Q: What does r2SCAN+rVV10 give for cubic NaCl(100) on a tetragonal ZnAl2Te4(100) substrate?
A: The W_sep is 0.110 J/m2, the closest atomic contact across the interface is 3.35 Å and the interface dipole potential is 0.0179 eV.

Task: estimate the r2SCAN+rVV10 result for tetragonal NaMgAs(001) on a cubic GaAs(110) substrate.
Answer: W_sep 0.274 J/m2, closest atomic contact across the interface 2.85 Å and interface dipole potential -1.05 eV

Q: What does r2SCAN+rVV10 give for cubic Al(111) on a trigonal MgI2(0001) substrate (remark: this method failed a lab check: work of separation)?
A: The W_sep is 0.253 J/m2.

Task: estimate the r2SCAN+rVV10 result for hexagonal ZnS(10-10) [4H polytype] on a rhombohedral RbHoSe2(0001) substrate.
Answer: W_sep 0.186 J/m2, closest atomic contact across the interface 3.48 Å and interface dipole potential 1.69 eV